DFT results

Within optB88-vdW, Ag2 Al1 Cu10 Rh2 Ta1 [Fmm2] (remark: doubtful: it includes the strain energy of another functional's geometry) is found to have a formation energy per atom of 0.09 eV atom⁻¹.
Si replacing Ga (Si_Ga) (site 1 of 2) in Sr-Ag-Ga compound Sr2AgGa3 [Fmmm] (1 out of 18) was studied in GGA-PBEsol, where its energy of substitution equals -0.12 eV.
The (101) surface of Ti-Nb-Ga compound Ti4NbGa3 [I4/mcm] (film 6.7 angstroms in thickness) was studied in r2SCAN meta-GGA, where its total magnetic moment per atom equals 0.39 μB/atom.
TaNb2Mo3Co15Pt3 [P1] was studied in GGA-PBEsol, where its formation energy per atom equals -0.22 eV atom⁻¹.
Within HSE06 hybrid DFT, a neutral Cu interstitial in Sc2Te3 [P-1] (30-atom cell, Te-rich) (remark: doubtful: it includes the strain energy of another functional's geometry) is found to have a formation energy E_f of 0.66 eV.
Within PET-MAD-S 1.6 (machine-learned potential), As1 C1 Ti3 [Cmcm] is found to have a Debye temperature derived from elastic moduli of 586.0 K.
Al2 Bi3 Cd3 Ga1 Te3 [Cm] was studied in SevenNet-l3i5 (machine-learned potential), where its formation energy per atom equals -0.20 eV atom⁻¹.
Cd3 S3 Se1 Zn1 [Cm] was studied in HISS, where its me* equals 0.18 m0.